Calculations on tetragonal Rb2MgI2Cl2 [I4/mmm] with LDA (remark: doubtful: the cell and its end members may not have kept one structure) yield an energy of mixing from Rb2MgI4 and Rb2MgCl4 in the I4/mmm structure of 93.67 meV/atom.